Calculated properties

thermal ALD of Co on Co(0001) from Co(CO)3(NO), then HCOOH, doses: 10 Pa for 2 s then 100 Pa for 10 s, with 5 s purges by a mean-field microkinetic model on rev-vdW-DF2 (worse than guessing on published processes) (remark: this model missed its lab check; may miss an oxide, with no Hubbard U; the model has no sink for the precursor's carbon, so any that stays limits growth; unlimited, CVD-like growth from an endless supply of gas, with solid CoN (which is unstable to its elements at 300 °C, and so stands for an impure film) favoured) -> net Co loading per cycle at T = 300 °C 34 atoms/nm², net Co loading per cycle at T = 400 °C 1700 atoms/nm²
thermal ALD of CoSi2 on Co/Si-terminated CoSi2(110) from Co(EtCp)2, then SiH3N(CH3)2, doses: 10 Pa for 2 s then 100 Pa for 10 s, with 5 s purges by a mean-field microkinetic model on r2SCAN+rVV10//rev-vdW-DF2 (worse than guessing on published processes) (remark: this model missed its lab check; growth from the precursor alone may be false; the model has no sink for the precursor's carbon, so any that stays limits growth; no growth of CoSi2, with solid C favoured; that may be false, as this functional puts deposition too far uphill) -> net Co loading per cycle at T = 200 °C 0.00 atoms/nm², net Si loading per cycle at T = 200 °C 0.00 atoms/nm²